DFT results

At the TASK level, O vacancy with added N near the amorphous SiO$_2$/amorphous InGaZnO$_4$ interface (3.1 Å from interface 2 on the amorphous InGaZnO$_4$ side) (remark: one site in one model; a metastable level in HSE06; the defect moves or rebonds away from this site; includes a wider rearrangement of the stack; an unsure charge correction; its depth differs with its charge; the same calculation in HSE06 missed its lab check) shows a (+4/+3) charge transition level above the VBM of amorphous InGaZnO$_4$ of 1.07 eV.
At the DFT-HSE06 level, substitutional N on an O site near the amorphous Al$_2$O$_3$/amorphous InGaZnO$_4$ interface (1.4 Å deep in the a-Al$_2$O$_3$ layer measured from interface 2, bonded to 3 Al) (remark: one site in one model; one charge is only metastable; includes a wider rearrangement of the stack; not converged with the cell's size; an unsure charge correction; this method missed its lab check) shows a (+4/+3) charge transition level above the VBM of amorphous InGaZnO$_4$ of 2.99 eV, a (+4/+3) charge transition level below the CBM of amorphous InGaZnO$_4$ of -0.37 eV, a (+4/+3) charge transition level above the VBM of amorphous Al$_2$O$_3$ of 2.81 eV and a (+4/+3) charge transition level below the CBM of amorphous Al$_2$O$_3$ of 2.63 eV.